Simulation summary

Task: estimate the r2SCAN+rVV10 result for the etch step (*Ge)GeCl3 + HCl(g) → *GeH + GeCl4(g) (HCl breaking the last Ge-Ge back bond; once the site has reacted with 2 HCl) on Ge(111) whose top-layer Ge atoms each carry one Cl (surface unit cell of 1.25 nm²) (remark: not checked against measurements; includes the strain of a crowded layer; other bonds change too).
Answer: reaction energy (from the separated reactants to the separated products) -1.34 eV, reaction energy (from the separated reactants to the adsorbed products, before desorption) -1.80 eV and desorption energy of the gaseous product 0.46 eV

Task: estimate the r2SCAN+rVV10//rev-vdW-DF2 result for the reaction between adsorbed Al(CH3CH(CH2)CH3)2 and adsorbed TaBr5 yielding Al(CH3CH(CH2)CH3)2Br and TaBr4 adsorbates on aluminum-terminated Al3Ta(110) (remark: this method puts whole depositions too far uphill).
Answer: reaction energy (each species adsorbed separately) -1.37 eV

Task: estimate the HSE06-D3(BJ)//r2SCAN+rVV10 result for the reaction O-H* + ZrCl4 → O-ZrCl3* + HCl (first ligand exchange) on β-phase Ga2O3(010) surface after hydroxylation, with areal densities of 5.8 nm⁻² for terminal OH and 5.8 nm⁻² for bridging OH (surface cell area 1.37 nm²) (remark: not checked against measurements; other bonds change too).
Answer: reaction energy (from the separated reactants to the separated products) -1.59 eV, reaction energy (from the separated reactants to the adsorbed products, before desorption) -2.04 eV and desorption energy of the gaseous product 0.45 eV

Task: estimate the rev-vdW-DF2//r2SCAN+rVV10 result for the reaction Mo(CO)6 → Mo(CO)5* + CO* at a full inhibitor layer of trimethylamine (bound by NMe3 → C3H8N* + ½ H2; 3.4 per nm²), less one molecule per cell, on W(110) (clean surface) (1.48 nm² surface unit cell) (remark: not checked against measurements; the inhibitors move aside, over an unknown barrier).
Answer: reaction energy (from the separated reactants to the adsorbed products) -3.66 eV

Q: What does rev-vdW-DF2//r2SCAN+rVV10 give for the reaction Ru(tmm)(CO)3 → Ru(tmm)(CO)2* + CO (Ru(tmm)(CO)3 = tricarbonyl(trimethylenemethane)ruthenium) at a full inhibitor layer of HCOOH (bound by HCOOH + OH* → CHO2* + H2O; 1.4 per nm²), less one molecule per cell, on methylated amorphous SiO2 (a model of SiOCH), with 2.8 Si-CH3 and 1.4 OH per nm² (1.45 nm² cell) (remark: not checked against measurements; one patch of a glass that a learned potential made; the slab may have a lower form)?
A: The reaction energy (from the separated reactants to the adsorbed products) is 1.05 eV and the reaction energy (from the separated reactants to the separated products) is 1.25 eV.

Q: What does rev-vdW-DF2 give for SiH3Cl* dissociation to SiH3* + Cl* at the (110) surface of molybdenum (remark: not checked against measurements)?
A: The reaction energy (each species adsorbed separately) is -0.99 eV.

Q: What does rev-vdW-DF2//r2SCAN+rVV10 give for the reaction [C2H5O]* + MoOCl4 → Cl* + [C2H5O]MoOCl3 at a full inhibitor layer of ethanol (bound by EtOH + OH* → C2H5O* + H2O; 5.4 per nm²), less one molecule per cell, on amorphous Al2O3 surface bearing 7.2 OH groups per nm² (1.11 nm² surface unit cell) (remark: not checked against measurements; in the adsorbed product the ligand only bridges to the surface; one patch of a glass that a learned potential made; the slab has a lower form)?
A: The reaction energy (from the separated reactants to the adsorbed products) is -0.44 eV.

Q: What does rev-vdW-DF2//r2SCAN+rVV10 give for the reaction N-H* + Hf(MeCp)2Me(OMe) → N-Hf(MeCp)2(OMe)* + CH4 (Hf(MeCp)2Me(OMe) = methoxo(methyl)bis(methylcyclopentadienyl)hafnium) on NH2/NH-terminated amorphous Si3N4 (4.3 NH2/nm², 4.3 NH/nm²) (1.16 nm² surface unit cell) (remark: not checked against measurements; its edge-sharing tetrahedra may be unusually reactive; one patch of a glass that a learned potential made; the slab has a lower form)?
A: The reaction energy (from the separated reactants to the adsorbed products) is -1.97 eV, the reaction energy (from the separated reactants to the separated products) is -1.82 eV and the desorption energy of the gaseous product is 0.15 eV.

Task: estimate the rev-vdW-DF2 result for dissociation of adsorbed CH3NCH2 into CH3NCH* and H* on Si-terminated CoSi2(111) (remark: not checked against measurements).
Answer: reaction energy (each species adsorbed separately) -0.07 eV

Task: estimate the rev-vdW-DF2 result for the reaction AlH3(N(CH3)3)* → AlH2(N(CH3)3)* + H* on Al-terminated RuAl(100) (remark: this method puts whole depositions too far uphill).
Answer: reaction energy (each species adsorbed separately) 0.66 eV

Task: estimate the optB88-vdW//rev-vdW-DF2 result for the reaction Mo(NH3)Br4* → MoBr4* + NH3* on Mo/N-terminated β-Mo2N(001) (remark: this method puts whole depositions too far uphill; the program warned about an electronic state).
Answer: reaction energy (each species adsorbed separately) -0.52 eV

Q: What does optB88-vdW//rev-vdW-DF2 give for the reaction Al(CH3CH(CH2)CH3)3I* → Al(CH3CH(CH2)CH3)3* + I* on Al-terminated Al3Ti(110) (remark: this method puts whole depositions too far uphill)?
A: The reaction energy (each species adsorbed separately) is -0.02 eV.

Task: estimate the optB88-vdW//rev-vdW-DF2 result for PFO* dissociation to PO* + F* at the (0001) surface of ruthenium (remark: not checked against measurements).
Answer: reaction energy (each species adsorbed separately) 0.17 eV

Q: What does r2SCAN+rVV10 give for the reaction Mo(NMe2)4 → Mo(NMe2)3* + NMe2* (Mo(NMe2)4 = tetrakis(dimethylamido)molybdenum) on Pt(111) (clean surface) (1.07 nm² surface unit cell) (remark: not checked against measurements; its electronic state is in doubt; other bonds change too)?
A: The reaction energy (from the separated reactants to the adsorbed products, with the surface annealed) is -4.17 eV.

Q: What does r2SCAN+rVV10//rev-vdW-DF2 give for the splitting of an adsorbed CCCC molecule into 2 C2 adspecies on Al/Ni-terminated NiAl(110) (remark: not checked against measurements)?
A: The reaction energy (each species adsorbed separately) is -0.77 eV.

Task: estimate the rev-vdW-DF2//r2SCAN+rVV10 result for the reaction Si-H* + HfI4 → Si-I* + HfHI3 on Si(100)-(2×1), with one H on each dimer atom (1.18 nm² cell) (remark: not checked against measurements).
Answer: reaction energy (from the separated reactants to the adsorbed products) 0.12 eV, reaction energy (from the separated reactants to the separated products) 0.94 eV and desorption energy of the gaseous product 0.82 eV

Q: What does r2SCAN+rVV10//rev-vdW-DF2 give for the dissociation of adsorbed SiClCH3 to adsorbed CH3 and SiCl on Si-terminated TiSi(210) (lattice constants b < c < a) (remark: not checked against measurements)?
A: The reaction energy (each species adsorbed separately) is 0.81 eV.

Q: What does RPBE//rev-vdW-DF2 give for the reaction hfac* + O* → CF3C(O)CC(CF3)O* + OH* on Ir(211) (hfac: hexafluoroacetylacetonate) (remark: not checked against measurements)?
A: The reaction energy (each species adsorbed separately) is -0.12 eV.

Task: estimate the optB88-vdW//rev-vdW-DF2 result for SiH(CH3)3* dissociation to Si(CH3)3* + H* at the (0001) surface of cobalt (remark: not checked against measurements).
Answer: reaction energy (each species adsorbed separately) -0.86 eV

Q: What does optB88-vdW//r2SCAN+rVV10 give for the reaction Ge2H6 → GeH2(GeH3)* + H* on bare Si0.5Ge0.5(100) in the p(2×2) buckled-dimer reconstruction (1.22 nm² surface unit cell) (remark: not checked against measurements; one random arrangement of the alloy)?
A: The reaction energy (from the separated reactants to the adsorbed products) is -1.91 eV.

Q: What does RPBE//rev-vdW-DF2 give for the reaction cyclo[CCCH2CHCHCCH2CH]* → cyclo[CCCH2CHCHCCHCH]* + H* on Rh(111) (remark: not checked against measurements)?
A: The reaction energy (each species adsorbed separately) is -0.19 eV.

Q: What does rev-vdW-DF2//r2SCAN+rVV10 give for the reaction [C2H5O]* + Hf(OtBu)4 → OtBu* + [C2H5O]Hf(OtBu)3 (Hf(OtBu)4 = tetrakis(tert-butoxo)hafnium) at a full inhibitor layer of ethanol (bound by EtOH → C2H5O* + ½ H2; 4.7 per nm²), less one molecule per cell, on Cu(111) (clean surface) (1.48 nm² surface unit cell) (remark: not checked against measurements)?
A: The reaction energy (from the separated reactants to the adsorbed products) is -0.74 eV and the reaction energy (from the separated reactants to the separated products) is 0.12 eV.

Task: estimate the RPBE//rev-vdW-DF2 result for the dissociation of CHOH* into COH* and H* on N-terminated ε-TaN(10-11) (remark: not checked against measurements).
Answer: reaction energy (each species adsorbed separately) -0.47 eV

Task: estimate the RPBE//rev-vdW-DF2 result for the reaction CHC* → C2* + H* on Si-terminated C54-TiSi2(111) (remark: not checked against measurements).
Answer: reaction energy (each species adsorbed separately) 0.47 eV